NH2 adsorbed on bare Ni(111), coverage 1.20 per nm², intact
functional: rev-vdW-DF2
d$_{min}$(N_ads-Ni_surf): 1.92 Å